{"formula": "AlPS₃", "sg": "No. 12", "xc": "r2SCAN+D3(BJ)", "calculated band gap [eV]": 1.4}